## Fe8Co7Ni (#221)
DFT (r2SCAN) results
maximum local magnetic moment: 3.10 Bohr magnetons
μ_0M_s: 2.41 T
magnitude of the spin polarization at the Fermi level: 52 %
E(lowest non-FM order) − E(FM): 105 meV per magnetic atom